* CCCC on Mo(110): r²SCAN+rVV10//rev-vdW-DF2 (remark: the same calculation in rev-vdW-DF2 missed its lab check) formation energy with CH$_4$(g) and H$_2$(g) as reference states 4.57 eV
* polar orthorhombic (Pca21) Hf0.5Zr0.5O2 with W on 12.5% of the cation sites and compensating vacancies on 6.25% of the cation sites, stress-free, one quasi-random Zr14Hf12W4O64 cell, uniform polarization reversal through the tetragonal structure: DFT-LDA (remark: not checked against measurements; the polar phase is strongly distorted; the tetragonal structure is distorted) energy barrier for polarization reversal 43.7 meV per formula unit, end-point energy difference of the switching path (final minus initial) at fixed dopant arrangement 9.4 meV per formula unit, ½ΔP on switching, c-axis component 43.2 μC/cm2
* amorphous InGaZnO$_4$ (a-InGaZnO$_4$), O atom (bonded to 2 In and 1 Zn at 1.94 to 2.17 Å), sample 1, generated by quenching, no defect introduced: LAK on r²SCAN geometries (remark: such values missed their lab check; a learned potential made the glass) oxygen-17 quadrupolar coupling C_Q 4.28 MHz
* MeSH adsorbed on α-quartz SiO2(0001) with 9.7 geminal silanols per nm², adsorbed as the whole molecule, 0.70 per square nanometre: ωB97M-V//r²SCAN+rVV10 (remark: the same calculation in r2SCAN+rVV10 missed its lab check) adsorption energy E$_{ads}$ (negative = exothermic) -0.31 eV
* silyl-transfer reaction SiH$_3$N(CH$_3$)$_2$ + SiHCl$_3$ → SiH$_3$SiCl$_3$ + HN(CH$_3$)$_2$ in the gas phase: ωB97X-D3(BJ) ΔS$_{TS}$ (298 K, 1 bar, singlet, step 1 of 2, vs. separated reactants) -170.6 J/(mol K), zero-point vibrational energy (ZPVE) of the transition state relative to the separated reactants for singlet step 1 of 2 14.6 kJ/mol
* (110)-oriented germanium with hydrogen surface termination outside the reaction site, band of the antisymmetric Ge-H stretch of GeH3 bonded to Ge (2 modes per cell) at the reacting site after the step GeH4(g) → GeH3* + H* (at two bonded surface atoms (bare Ge and bare Ge)), 1.4 nm² per periodic cell: r²SCAN+rVV10 (remark: not checked against measurements; this method's intensities are noisy on Si and Ge, and weak ones by twofold or more; the product may have lower forms) absolute IR intensity A per cell (E-field perpendicular to the surface) 1.2 km/mol
* diffusion of the Al self-interstitial along the Σ3 (111)[1-10] symmetric tilt grain boundary in CsCl-type RhAl: RPBE (remark: not checked against measurements) segregation energy relative to the same defect in bulk RhAl (negative = favourable) -6.14 eV
* α-Al$_2$O$_3$, complex of a carbon-on-oxygen substitution and a vacancy on the oxygen sublattice, charge +2, atom: Al with 4 O at 1.80 to 2.09 Å and 1 C at 1.96 Å, 2.0 Å from the defect: PBEsol ΔSCF on r²SCAN geometries (remark: such values missed their lab check, which had only other elements) Al 2p binding energy shift with respect to the pristine bulk 0.19 eV
* a-InGaZnO (In:Ga:Zn = 1:3:2), O atom (bonded to 1 In and 2 Ga at 1.82 to 2.16 Å), sample 1, generated by quenching, no defect introduced: r²SCAN with semicore states (remark: such values missed their lab check; a learned potential made the glass) oxygen-17 quadrupolar coupling C_Q 3.98 MHz
* P$_b$-type Si dangling bond (•Si≡Si3) near the interface between Si(001) and nitrided SiO$_2$, located in Si, interface 1 at a distance of 1.4 Å: HSE (remark: one site in one model; this method failed its lab check) energy of the 0/-1 charge transition level above the valence-band maximum of silicon 0.82 eV
* gaseous Ru(MeCp)H, name: hydrido(methylcyclopentadienyl)ruthenium: r²SCAN-D4//ωB97X-D3(BJ) (remark: not checked against measurements) first vertical ionization energy 7.14 eV, adiabatic ionization potential 6.83 eV, vertical electron affinity 0.47 eV
* gas-phase dissociative ionization e⁻ + WCpH → WH + Cp⁺ + 2 e⁻: r²SCAN-D4//ωB97X-D3(BJ) (remark: not checked against measurements) minimum energy thermochemically required for the reaction at 0 K 12.06 eV